Simulation summary

At the DD-r2SCANH level, CsK2Br3 (cesium potassium bromide) (I4/mmm) shows a calculated smallest direct gap of 7.455 eV.
According to mTASK, InScO3 (indium scandium oxide) (Imma) has a calculated smallest direct gap of 3.039 eV.
According to HSE12s, HfSnGe2O8 (I-4) has a calculated smallest direct gap of 4.655 eV.
At the HSE06 level, Zn2SnSiO6 (R3) (+1.2% equibiaxial strain in (11-20)) shows a calculated smallest direct gap of 3.850 eV.